{"compound": "Ca3SnTe4", "space_group": "P4/mmm", "system": "Te vacancy defect, Wyck. 1d, x/a = 0.5, y/b = 0.5, z/c = 0.5", "method": "DD-RSH-CAM", "transition level above valence band (-1/-2) [eV]": 0.95, "transition level below conduction band (-1/-2) [eV]": 0.00}
{"compound": "PtSi3P2", "space_group": "P1", "system": "Pt vacancy defect, site 1a: 0 0 0", "method": "hybrid DFT (HSE06)", "transition level above valence band (0/-1) [eV]": 0.57, "transition level below conduction band (0/-1) [eV]": 0.45, "transition level above valence band (-1/-2) [eV]": 0.93, "transition level below conduction band (-1/-2) [eV]": 0.09}
{"compound": "YCuTe2", "space_group": "P3m1", "system": "H interstitial", "method": "hybrid DFT (HSE06)", "transition level above valence band (+1/-1) [eV]": 0.24, "transition level below conduction band (+1/-1) [eV]": 0.89}
{"compound": "tetragonal BaTiO3", "space_group": "P4mm", "system": "As on O's site, site 1b at 0.5 0.5 0.04", "method": "r2SCAN with HSE06 band edges", "remark": "further charges may be stable; By its imaginary polar vibration the perfect crystal would distort at 0 K, and these numbers are for the undistorted form", "transition level above valence band (+1/-1) [eV]": 2.41, "transition level below conduction band (+1/-1) [eV]": 0.90}